According to DFT-LDA, GeO (Cmc2$_1$, #36) has a hole mass (harmonic mean over directions) of 1.021 m_e.
According to rev-vdW-DF2, CdTeMoO$_6$ (P-42$_1$m, #113) ((001)-plane biaxial strain: -4.5%, cell clamped out of plane) (remark: doubtful) has a hole mass (harmonic mean over directions) of 1.749 m_e.
At the r2SCAN+rVV10 level, cubic BaTiO$_3$ shows a hole mass (harmonic mean over directions) of 1.173 m_e.
At the TASK level, HfZr$_3$S$_8$ (P-43m, #215) (remark: doubtful) shows a hole mass (harmonic mean over directions) of 1.174 m_e.
At the optB88-vdW level, TaNbO$_5$ (P2$_1$/m, #11) (remark: doubtful) shows a hole mass (harmonic mean over directions) of 2.346 m_e.
At the DFT (PBE) level, CsTlHBr (P4mm, #99) shows a hole mass (harmonic mean over directions) of 0.779 m_e.
According to rSCAN, AgBS2 (I-42d) has a hole mass (harmonic mean over directions) of 0.798 m_e.
According to DFT-LDA, GaBAl$_4$N$_6$ (Cm, #8) has a hole mass (harmonic mean over directions) of 0.791 m_e.
At the GLLB-SC level, HfTi$_3$O$_8$ (Immm, #71) (biaxially strained by +1.5% in the (001) plane) shows a hole mass (harmonic mean over directions) of 2.921 m_e.
According to vdW-DF-cx, K$_5$CuSb$_2$ (R-3m, #166) ((0001)-plane biaxial strain: +2.4%, cell clamped out of plane) (remark: doubtful) has a hole mass (harmonic mean over directions) of 1.064 m_e.
According to DFT (PBE), Cd$_3$PbS$_3$Se (P3m1, #156) has a hole mass (harmonic mean over directions) of 0.438 m_e.
At the DFT (PBE) level, BaSrTi$_2$O$_6$ (Cm, #8) (biaxially strained by -1.5% in the (001) plane) (remark: doubtful) shows a hole mass (harmonic mean over directions) of 1.317 m_e.